Simulation summary

bare Ir(111), C atom (in C6H18N3Si; bonded to 3 H and N; C-N 1.45 Å) of reacted SiH(NMe2)3 (split into C6H18N3Si (on Ir) and H (on Ir)), coverage 0.98 per nm²
functional: RPBE ΔSCF on r2SCAN+rVV10 geometries
remark: not checked against measurements; other products may be lower; the hole is probably overscreened in this small cell
chemical shift ΔEb of the C 1s core level, vacuum-referenced by adding the adsorbate-free surface's work function, relative to C bound to 3 H and N in an isolated HSi(NMe2)3 molecule: 0.01 eV

aqueous [Zn(C6H4NO2)(H2O)4]⁺ ion, octahedral, singlet, ligand bound by 1 carboxyl O and 1 ring N; ligand, in any protonation state: picolinate
functional: ωB97M-V/SMD//B3LYP-D4 with no outer waters
IAO net charge q(Zn): 1.56 e
intrinsic atomic orbital charge on the picolinate ligand: -0.82 e
average net charge per water ligand from IAO population analysis: 0.06 e
most positive H atomic charge (IAO): 0.435 e

amorphous SiO2 with 4.1 OH/nm², band of the antisymmetric Si-Cl stretch of Cl bonded to Si (one mode per cell) at the reacting site before the step O-SiHCl2* + H2O → O-SiHCl(OH)* + HCl (earlier: SiHCl3 binds at O-H and loses Cl as HCl), 1.5 nm² supercell
functional: rev-vdW-DF2
remark: one small patch, and a learned potential made the glass
mean internuclear distance r of the bonds taking part in the stretch: 2.053 Å

cubic scandium sesquioxide [Ia-3, #206], interstitial lithium (Li(i))
functional: HSE06
remark: a lower state may be missing; the carriers may be the host's own; this method missed its lab check on levels
PL FWHM (300 K, hole capture, initial charge 0): 0.70 eV